DFT results

A7 Sb, -1% equibiaxial strain in (10-10) by DFT (PBE) -> energy relative to the unstrained structure 1.125 meV per atom, mean in-plane stress (negative in compression) -0.567 GPa
Zn2SSe (space group P3m1), -0.8% biaxial strain in the (0001) plane by Stillinger-Weber (force field) -> energy relative to the unstrained structure 1.147 meV per atom, mean in-plane stress (negative in compression) -1.097 GPa
Cu3VO4 (space group I-42m, no. 121), +3% axial strain in the [100] direction by MACE-MPA-0 (machine-learned potential) -> energy relative to the unstrained structure 1.938 meV per atom, uniaxial stress σ (positive in tension) 1.689 GPa
TaNbSe8 (space group P422, no. 89), -1.5% equibiaxial strain in (001) by PET-OMAD-S (machine-learned potential) -> energy relative to the unstrained structure 4.186 meV per atom, mean in-plane stress (negative in compression) -2.117 GPa
CdHgSTe (space group Pmm2), +2% biaxial strain in the (001) plane, other dimensions held by r2SCAN meta-GGA -> energy relative to the unstrained structure 6.933 meV per atom, mean in-plane stress (negative in compression) 1.893 GPa
wurtzite GaN (space group P63mc), +3.6% biaxial strain in the (11-20) plane by Tersoff (force field) -> energy relative to the unstrained structure 32.48 meV per atom, mean in-plane stress (negative in compression) 12.28 GPa
Hf4CP4 (space group I4/mmm), -3.6% biaxial strain in the (001) plane by DFT (PBEsol) -> energy relative to the unstrained structure 35.32 meV per atom, mean in-plane stress (negative in compression) -6.798 GPa
HfZr3Se8 (space group C2/m), +2.4% uniaxial strain along [100], other dimensions held by PET-OMat-S (machine-learned potential) -> energy relative to the unstrained structure 2.819 meV per atom, uniaxial stress σ (positive in tension) 1.399 GPa
CdSnO3 (space group C2/m, no. 12), -1% equibiaxial strain in (010) by DFT (PBEsol) -> energy relative to the unstrained structure 1.897 meV per atom, mean in-plane stress (negative in compression) -1.932 GPa
Hg4SSe3 (space group P3m1, no. 156), +2.4% biaxial strain parallel to (0001), zero out-of-plane strain by r2SCAN meta-GGA -> energy relative to the unstrained structure 11.14 meV per atom, mean in-plane stress (negative in compression) 2.492 GPa
GeSi7C8 (space group P3m1, no. 156), -0.75% axial strain in the [0001] direction by PET-OMAD-S (machine-learned potential) -> energy relative to the unstrained structure 0.931 meV per atom, uniaxial stress σ (positive in tension) -3.795 GPa
CuCoPtNi (space group Pmmm, no. 47), -1.5% equibiaxial strain in (100) by EAM (force field) -> energy relative to the unstrained structure 2.870 meV per atom, mean in-plane stress (negative in compression) -2.736 GPa
orthorhombic MgGeN2, +1.5% biaxial strain parallel to (001), zero out-of-plane strain by PET-OMat-S (machine-learned potential) -> energy relative to the unstrained structure 5.907 meV per atom, mean in-plane stress (negative in compression) 5.036 GPa
Ge2CO6 (space group C2, no. 5), -1.6% equibiaxial strain in (001) by SevenNet-l3i5+D3(BJ) (machine-learned potential) -> energy relative to the unstrained structure 2.038 meV per atom, mean in-plane stress (negative in compression) -1.814 GPa
LaLuO3 (space group P3m1, no. 156), +2.4% equibiaxial strain in (0001) by TPSS -> energy relative to the unstrained structure 12.63 meV per atom, mean in-plane stress (negative in compression) 5.745 GPa
cubic Cs3Sb, +2.4% biaxial strain parallel to (110), zero out-of-plane strain by DFT (PBE) -> energy relative to the unstrained structure 3.785 meV per atom, mean in-plane stress (negative in compression) 0.486 GPa
w-AlN, +0.8% equibiaxial strain in (11-20) by PET-OMat-S (machine-learned potential) -> energy relative to the unstrained structure 1.615 meV per atom, mean in-plane stress (negative in compression) 3.112 GPa
TiO2-II, +1% biaxial strain parallel to (010), zero out-of-plane strain by Buckingham (force field) -> energy relative to the unstrained structure 3.188 meV per atom, mean in-plane stress (negative in compression) 4.963 GPa
AcH2 (space group Fm-3m, no. 225), -2.25% axial strain in the [111] direction by SevenNet-l3i5 (machine-learned potential) -> energy relative to the unstrained structure 0.876 meV per atom, uniaxial stress σ (positive in tension) -0.901 GPa
SnSi2Ge3 (space group I-4m2, no. 119), shear strain of +1.2% between the [100] and [001] directions by HSE06 hybrid DFT (remark: doubtful: it includes the strain energy of another functional's geometry) -> energy relative to the unstrained structure 0.645 meV per atom
C, nanosheet, uniaxial strain of -2% in the sheet plane, transverse to the shortest primitive vector by DFT (PBE) (remark: doubtful: the k-mesh, or the interpolation on it, may be too coarse) -> energy relative to the unstrained structure 10.67 meV per atom, uniaxial stress (tension positive) -6.878 N/m
Ga7N2P5 (space group R3m, no. 160), +0.5% equibiaxial strain in (0001) by DFT (PBEsol) -> energy relative to the unstrained structure 0.538 meV per atom, mean in-plane stress (negative in compression) 1.011 GPa
ZrGe2SiO8 (space group Cmmm, no. 65), +1.6% equibiaxial strain in (001) by rigid-ion Morse (force field) -> energy relative to the unstrained structure 7.835 meV per atom, mean in-plane stress (negative in compression) 7.586 GPa
beta-GaAlO3 (space group C2/m), -1.2% biaxial strain in the (010) plane by PET-MAD-S 1.6 (machine-learned potential) -> energy relative to the unstrained structure 3.929 meV per atom, mean in-plane stress (negative in compression) -5.398 GPa
Cu2InAlTe4 (space group I-4, no. 82), +2.4% axial strain in the [110] direction by r2SCAN+rVV10 (remark: doubtful: it includes the strain energy of another functional's geometry) -> energy relative to the unstrained structure 1.962 meV per atom
Sn4SiGe5 (space group Imm2, no. 44), +1.5% axial strain in the [010] direction by MACE-MPA-0 (machine-learned potential) -> energy relative to the unstrained structure 1.078 meV per atom, uniaxial stress σ (positive in tension) 0.829 GPa
ZrTi3NbN5 (space group I4mm, no. 107), -3% equibiaxial strain in (001) by PET-OMat-S (machine-learned potential) -> energy relative to the unstrained structure 35.16 meV per atom, mean in-plane stress (negative in compression) -18.60 GPa
Sc3TiN4 (space group Pm-3m, no. 221), -1.5% equibiaxial strain in (110) by PET-OMAD-S (machine-learned potential) -> energy relative to the unstrained structure 8.171 meV per atom, mean in-plane stress (negative in compression) -8.305 GPa
CoPd2Ni3 (space group C2), -2% uniaxial strain along [001] by EAM (force field) -> energy relative to the unstrained structure 2.040 meV per atom, uniaxial stress σ (positive in tension) -2.601 GPa
A15 Ti3Au, -0.8% equibiaxial strain in (001) by PET-MAD-S 1.6 (machine-learned potential) -> energy relative to the unstrained structure 1.839 meV per atom, mean in-plane stress (negative in compression) -2.222 GPa
zinc-blende SiC, shear strain of +3% between the [001] and [110] directions by DFT (PBE) -> energy relative to the unstrained structure 7.092 meV per atom, tangential stress 7.213 GPa
ScInN2 (space group C2/m, no. 12), -1.2% axial strain in the [001] direction by DFT (PBE) -> energy relative to the unstrained structure 1.526 meV per atom, uniaxial stress σ (positive in tension) -3.187 GPa